First-principles data

Compound; Case; Method; Remark; Cu 2p3/2 core-level binding energy relative to E_F (calibrated against one experimental peak) [eV]; Cu 2p3/2 core-level shift with respect to the substrate line [eV]
clean (111) surface of copper; "surface Cu atom (bonded to 9 Cu, and to Cl of the adsorbate; level with the adsorbate-free surface's top heavy atom; one of 4 alike) beside reacted Si(nPr)Cl3 (split into C3H7Cl2Si (on Cu) and Cl (on Cu)), coverage 1.14 per nm²"; PBEsol ΔSCF on r2SCAN+rVV10 geometries; "its lab check passed, but had no case like this; other products may be lower"; 932.58; -0.23